First-principles data

Crystal & Symmetry & Case & Theory & Remark & Result \\
\hline
Mg5Ag6Al & C2/m & neutral Mg vacancy (site 1 of 3), 24-atom cell & DFT-PBEsol & - & DOS near E$_{F}$ (about ±0.4 eV) 0.271 states/eV per atom \\
η-Mn$_{3}$N$_{2}$ & - & $\mathrm{As_{Mn}}$ center (5-fold site), 1 in every 24 substituted & DFT-r2SCAN & - & DOS near E$_{F}$ (about ±0.4 eV) 0.319 states/eV per atom; DOS spin polarization near E$_{F}$ 11.12 %; cell spin magnetic moment 3.943 μ_B; largest local spin magnetic moment μ$_{spin}$ 3.643 μ_B \\
VMoGe$_{4}$ & Cmme & - & AM05 & - & DOS near E$_{F}$ (about ±0.4 eV) 0.376 states/eV per atom \\
YSc$_{2}$ & P$\bar{3}$m1 & - & WC & - & DOS near E$_{F}$ (about ±0.4 eV) 1.776 states/eV per atom \\
Ru$_{3}$IrCu$_{2}$Al$_{6}$ & P4mm & - & r²SCAN+SOC & - & DOS near E$_{F}$ (about ±0.4 eV) 0.406 states/eV per atom \\
NbW2S3Te2Se & Cm & - & vdW-DF & - & DOS near E$_{F}$ (about ±0.4 eV) 0.359 states/eV per atom \\
CuAl$_{2}$O$_{4}$ spinel & - & $\mathrm{N_{O}}$ center, 1 in every 16 substituted & DFT-r2SCAN & - & DOS near E$_{F}$ (about ±0.4 eV) 0.336 states/eV per atom; DOS spin polarization near E$_{F}$ -87.53 %; cell spin magnetic moment 5 μ_B; largest local spin magnetic moment μ$_{spin}$ 0.783 μ_B \\
Ti6NbMoC4 & R3m & neutral H interstitial, 24-atom cell & DFT-HSE06 & - & DOS near E$_{F}$ (about ±0.4 eV) 0.484 states/eV per atom \\
MgAu$_{6}$In & P$\bar{6}$m2 & neutral $\mathrm{V_{Au}}$ center (site 2 of 2), 24-site supercell & HSEsol & doubtful & DOS near E$_{F}$ (about ±0.4 eV) 0.282 states/eV per atom \\
Sr$_{2}$Cu$_{4}$AlGe$_{3}$ & P$\bar{4}$m2 & neutral $\mathrm{V_{Cu}}$ center (site 2 of 3), 30-site supercell & DFT-r2SCAN & - & DOS near E$_{F}$ (about ±0.4 eV) 0.422 states/eV per atom \\
Sc2S & P4/nmm & neutral Sc vacancy (5-fold site), 24-atom cell & TASK & - & DOS near E$_{F}$ (about ±0.4 eV) 0.598 states/eV per atom \\
IrIn$_{3}$ & Pnma & - & DFT-r2SCAN & - & DOS near E$_{F}$ (about ±0.4 eV) 0.353 states/eV per atom \\
TaW3Se6Te2 & Pmm2 & Bi substituting for Se (site 1 of 3), 4.17% Bi & r²SCAN+D3(BJ) & - & DOS near E$_{F}$ (about ±0.4 eV) 0.340 states/eV per atom \\
Ti$_{2}$CrAg & P4/mmm & - & MS2 & - & DOS near E$_{F}$ (about ±0.4 eV) 0.885 states/eV per atom \\
ZrMo$_{3}$S$_{8}$ & P$\bar{6}$m2 & $\mathrm{In_{Mo}}$ center (site 2 of 2), 1 in every 9 substituted & r²SCAN+D3(BJ) & - & DOS near E$_{F}$ (about ±0.4 eV) 0.247 states/eV per atom \\
PtIn$_{2}$ & Fm$\bar{3}$m & $\mathrm{Pb_{Pt}}$ center, 1 in every 8 substituted & OFR2 & - & DOS near E$_{F}$ (about ±0.4 eV) 0.378 states/eV per atom \\